1. amorphous gallium-zinc oxide (1:1 Ga:Zn), H atom (neighbours Zn at 1.66 Å (which has 3 O), Zn at 1.88 Å (4 O); nearest O at 2.56 and 2.57 Å) at interstitial H (charge -1; as H on metal; nearest metals Zn at 1.7 Å, Zn at 1.9 Å, Zn at 2.3 Å, Zn at 2.8 Å and Zn at 3.0 Å): LAK on r2SCAN geometries (remark: such values missed their lab check, which had only other elements; a learned potential made the glass; usually not the lowest form at this charge; includes a lasting rearrangement of the glass) ²H quadrupolar coupling constant (C_Q) -0.035 MHz, η_Q 0.88
2. gas-phase reaction ZrCl3(OiPr) → ZrCl3(OH) + propene: transition-state theory on r2SCAN-D4//PBE0-D3(BJ) (remark: not checked against measurements) log10 of the high-pressure-limit rate constant in s⁻¹ at 200 °C -9.9, log10 of the high-pressure-limit rate constant in s⁻¹ at 300 °C -5.8, log10 of the high-pressure-limit rate constant in s⁻¹ at 400 °C -2.9
3. monoclinic ZrO2 (P21/c) alloyed with La and V at 6.25% and 6.25% of the metal sites, respectively, no applied stress, one SQS realization with cell contents Zr28La2V2O64: hybrid DFT (HSE06) mean strain-clamped static permittivity, electronic plus ionic 22.3, smallest principal component of the clamped static dielectric tensor 17.1, intermediate principal low-frequency dielectric constant at constant strain, ionic plus electronic 23.2, highest principal static k value at fixed strain 26.7
4. low-density a-InGaZnO4 (ρ = 5.53 g/cm³), O atom (bonded to 2 Ga and 1 Zn; 3.36 Å from the defect) at interstitial H (charge -1; as H on metal; nearest metals Ga at 1.7 Å, Ga at 2.0 Å, Zn at 2.9 Å, Ga at 2.9 Å and Ga at 3.4 Å): DFT (r2SCAN) (remark: such values missed their lab check; a learned potential made the glass; usually not the lowest form at this charge; includes a lasting rearrangement of the glass) ¹⁷O NMR quadrupolar coupling parameter C_Q 4.49 MHz, η_Q 0.22
5. bare ruthenium(0001), reaction Ru(EtCp)(NC4H4) → Ru(EtCp)* + NC4H4* (Ru(EtCp)(NC4H4) = (ethylcyclopentadienyl)(pyrrolyl)ruthenium) at a full inhibitor layer of acetic acid (bound by AcOH → C2H3O2* + ½ H2; 7.6 per nm²), less one molecule per cell,, in-plane cell area 1.57 nm²: r2SCAN+rVV10 (remark: not checked against measurements; a surface atom is drawn up, over an unknown barrier; an inhibitor lifts off the surface, over an unknown barrier; from a constrained structure, not a true saddle; includes a rearrangement of the surface; the inhibitors move aside, over an unknown barrier) ΔE_TS (vs. separated reactants) 6.67 eV, activation barrier from the adsorbed state 7.30 eV, ΔE‡ shift of the TS level by the inhibitor (inhibited − uninhibited, best site on each) 10.26 eV
6. tungstenite (WS2) (P63/mmc), boron substituting for sulfur (B_{S}): DD-RSH-CAM (remark: not converged with the cell's size) zero-phonon line energy E_ZPL for capture of an electron by the defect with charge 0 1.40 eV, reorganisation energy λ for electron capture by a centre of charge 0 0.05 eV, luminescence band maximum for radiative capture of an electron by the defect with charge 0 1.35 eV, emission linewidth at 300 K for electron capture by the 0 charge state 0.12 eV
7. adsorbate-free Si(001)-(2x1), band of the bend of SiH bonded to C and two Si (the 3rd highest in wavenumber of 3 such; one mode per cell) at the reacting site after the step Si2H6(g) → Si2H5* + H* (at the two atoms of one dimer (bare Si and bare C)), 2.4 nm² per periodic cell: DFT (PBEsol) (remark: the product may have lower forms) harmonic vibrational frequency 567 cm⁻¹
8. otherwise H-covered 4H-SiC(000-1) with bilayer steps, reaction SiHCl3(g) → SiCl3* + H* (dissociative adsorption; SiCl3 goes to the C atom and H to the Si atom) at an atom of a step's edge and a top atom bonded to it (bare Si and bare C), 2.62 nm² cell: ωB97M-V//r2SCAN+rVV10 (remark: r2SCAN+rVV10 missed its lab check on barriers) activation energy from the adsorbed state 0.30 eV, relative energy of the transition state (zero = separated reactants) -0.34 eV, backward reaction barrier 3.08 eV, overall reaction barrier, maximum energy rise from any state to a subsequent state 0.30 eV